DFT results

A (10-10)-oriented surface of hexagonal TiSi in P63/mmc (slab thickness = 5.9 Å) was studied in r2SCAN (remark: doubtful: it includes the strain energy of another functional's geometry), where its surface formation energy equals 1.4 J/m2.